PET-OMat-S (machine-learned potential) predicts that ScNiF6 (R-3) (at 3 GPa) has a volume of 12.4 Å³ per atom.

HISS predicts that BeZnSnPbSb<sub>4</sub> (#82) (remark: doubtful) has a theoretical smallest direct gap of 0.474 eV.

PBE0 gives Cs2PuCl6 (P-3m1) (+2.4% biaxial strain in the (11-20) plane) a theoretical band gap of 3.85 eV.

PBEsol+SOC predicts that VPt<sub>3</sub> (#69) has a density of states within about 0.4 eV of the Fermi level of 0.968 states/eV per atom, a largest spin moment on one atom of 0.586 μB and a largest orbital moment on one atom, in size of 0.052 μB. When VPt3 (phase not stated) is measured, the ordered moment is 1 μB (for V, 1.7 K, atomically ordered).